Simulation summary

At the DFT-r2SCAN level, Zn2Rh in #141 shows a shortest Zn–Zn bond length of 2.53 angstrom and a shortest Rh–Zn bond length of 2.56 angstrom.